First-principles data

crystal & space group & system & method & remark & result \\
\hline
In₆AlPSb₆ & P1, triclinic & Pb_In defect (site 3 of 3), 1/12 substitution & DFT-LDA & doubtful & total spin moment per cell 0.000 Bohr magnetons; largest local magnetic moment (spin contribution) 0.000 Bohr magnetons \\
yttrium scandium nitride (YScN₂) & R3̄m, rhombohedral & Va_Y⁰ defect, 28-site supercell & DFT (r2SCAN) & doubtful: the moment doesn't fit the electron count, so bands are partly filled on this k-mesh & total spin moment per cell 2.325 Bohr magnetons; largest local magnetic moment (spin contribution) 0.307 Bohr magnetons \\
ordered Na₀.₅Li₀.₅BaH₃ & P4/mmm, tetragonal & Ba_Li⁰ defect, 40-site supercell & DFT-LDA & doubtful & total spin moment per cell 0.023 Bohr magnetons; largest local magnetic moment (spin contribution) 0.001 Bohr magnetons \\
Ba3InSe4Cl & I4/mcm & Sn substituting for In, 1 in 4 & r²SCAN+rVV10 & - & total spin moment per cell 1 Bohr magnetons; largest local magnetic moment (spin contribution) 0.190 Bohr magnetons \\
InAsS₄ & I4̄, tetragonal & Zn_In defect, 1/5 substitution & DFT (r2SCAN) & doubtful: the moment doesn't fit the electron count, so bands are partly filled on this k-mesh & total spin moment per cell 0.703 Bohr magnetons; largest local magnetic moment (spin contribution) 0.058 Bohr magnetons \\
InCrBF₆ & P1, triclinic & Cu_Cr defect, 1/4 substitution & PBEsol+U & - & total spin moment per cell 13 Bohr magnetons; largest local magnetic moment (spin contribution) 3.765 Bohr magnetons \\
ordered Ba₀.₅Sr₀.₅FeO₃ & P4/mmm, tetragonal & Va_Ba⁰ defect, 40-site supercell & DFT (PBEsol) & doubtful: two programs disagree under PBEsol & total spin moment per cell 27.62 Bohr magnetons \\
double perovskite Sr₂AlNbO₆ & - & Pd_Nb defect, 1/4 substitution & TM & doubtful & total spin moment per cell 0.389 Bohr magnetons; largest local magnetic moment (spin contribution) 0.087 Bohr magnetons \\